DFT-PBEsol gives PrTeCl in #129 a maximum spin magnetic moment on a single atom of 2.041 μ_B.